Calculations on Hf₆CoGa₂ [P6̄2m, hexagonal] (at 8 GPa) with r2SCAN yield a volume change of -5.442 %. Calculations on CuCrTe2 [R-3m] (at 4 GPa) with PBEsol yield a volume change of -10.72 %. Calculations on elemental phosphorus [R3̄m, rhombohedral] (at 4 GPa) with HSE06+D3 yield a volume change of -29.10 %. Calculations on Sc₂InO [R3̄m, rhombohedral] (at 3 GPa) with r2SCAN yield a volume change of -2.612 %. Calculations on GaCoF₆ [R3̄, rhombohedral] (at 7.5 GPa) with r2SCAN yield a volume change of -11.22 %. With r2SCAN, we obtain for Nb₃Al₂ [P4/mbm, tetragonal] (at 10 GPa) a volume change of -5.265 %. Calculations on Mg₂GdAg [I4/mmm, tetragonal] (at 4.5 GPa) with PBEsol yield a volume change of -7.088 %. Calculations on Ag₂MgSiO₄ [I4̄, tetragonal] (at 4 GPa) with HSE06 yield a volume change of -3.414 %. Calculations on molybdenum(IV) selenide [P6̄m2, hexagonal] (at 1.5 GPa) with HSE06+D3 yield a volume change of -3.834 %. With r2SCAN, we obtain for Ge₂Si₃C₂ [R3m, rhombohedral] (at 3 GPa) a volume change of -2.486 %. Calculations on NiZrGeAs [P4/nmm, tetragonal] (at 8 GPa) with PBEsol yield a volume change of -4.907 %. Calculations on FeNiF₆ [R3̄, rhombohedral] (at 4 GPa) with r2SCAN yield a volume change of -8.256 %.